Computed values

K3Mo5O15 in No. 127 was studied in r2SCAN+U (remark: the magnetic order is undecided), where its maximum local magnetic moment equals 0.36 μB, its magnetization equals 0.09 T and its Fermi-level spin polarization magnitude equals 20 %. Within r2SCAN+U, RbPdCrF6 in No. 129 is found to have a maximum local magnetic moment of 2.42 μB, a magnetization of 0.42 T and an energy by which FM order is favored over the best competing order of 10.6 meV per magnetic atom.